Simulation summary

HSE06 on r2SCAN geometries run on amorphous phase of InGaZnO4 (270 K/ps quench), In atom (bonded to 5 O at 2.06 to 2.31 Å), no defects, quench #7 (remark: such values missed their lab check, which had only other elements; a learned potential made the glass) finished: quadrupole coupling C_Q of ¹¹⁵In = -221 MHz